DFT results

r2SCAN+rVV10 run on Nb2F13 (space group #2) finished: shear modulus = 7.5 GPa, elastic modulus = 18.8 GPa, Poisson's ratio = 0.26, ρ = 3.56 g/cm^3, bulk modulus B = 12.5 GPa, Ranganathan–Ostoja-Starzewski anisotropy index = 2.3
r2SCAN run on LaRhCuGaSn (space group P4/nmm) finished: interband contribution to ε2 at 3 eV = 8.7, interband contribution to ε2 at 5 eV = 6.9
r2SCAN run on Sr3TiTa4O15 (space group #7) finished: computed band gap = 2.99 eV
r2SCAN+rVV10 run on SiP2Se6 (space group #146) finished: conduction-band density-of-states effective mass = 0.26 m₀, effective density of states for electrons at T = 300 K = 3.3e+18 cm⁻³, energy offset of the second conduction band from the first = 1.57 eV, valence-band hole effective mass = 1.8 m₀, hole DOS mass mdh = 7.0 m₀, effective density of states in the valence band at 300 K = 4.6e+20 cm⁻³
r2SCAN+rVV10 shifted to the HSE06 gap run on YCuTe2 (space group #113) finished: refractive index at 589 nm (E ⊥ c) = 4.08, nc(589 nm) = 3.71
r2SCAN+U run on MgNiCoF6 (space group #163) finished: hole effective mass in the ab plane = 22 m₀, hole mass parallel to the c-axis = 34 m₀
r2SCAN run on Ca5Mg2Ga2 (space group #64) finished: ΔHf = -0.20 eV/atom
r2SCAN run on Fe3Co (space group #63) finished: stiffness coefficient c44 = 75.6 GPa, stiffness coefficient c55 = 128 GPa, stiffness coefficient c66 = 131 GPa